Calculated properties

formula; symmetry; system; method; remark; result
neutral O atom interacting with a neutral Lu atom in vacuum; -; lowest electronic state found, unrestricted calculation; scalar-relativistic r2SCAN; -; "N_α − N_β at R = 0.2 Å 1; N_α − N_β at R = 0.25 Å 1; N_α − N_β at R = 0.3 Å 1; N_α − N_β at R = 0.35 Å 1; N_α − N_β at R = 0.4 Å 3; N_α − N_β at R = 0.45 Å 3"
H interstitial in amorphous InGaZnO4 (cooling rate 3 K/ps); -; Δμ = 0 relative to ½H2, E_F = CBM, sample 8 with 168 atoms; r2SCAN meta-GGA; "a learned potential made the glass; not checked against measurements"; "formation energy at the most stable site in charge state +1 -1.21 eV; formation energy at the most stable site in charge state -1 (hydride only at charge -1) 0.67 eV"
rhodium monosilicide; Pnma, No. 62; suspended (010)-oriented film, 0.31 nm in thickness,, 2 ML thick; PBEsol + non-self-consistent spin-orbit coupling on rescaled r2SCAN geometries; -; electronic density of states at the Fermi energy, N(E_F) 0.619 states/(eV atom)
Al; Fm-3m; free-standing 0.8 nm thick (100) film, 4 atomic layers, 300 K, current along [011], by projection on atomic spheres; r2SCAN meta-GGA; -; "fraction of the ballistic conductance carried by layer 1 from the top 27.4 %; fraction of the ballistic conductance carried by layer 2 from the top 22.6 %"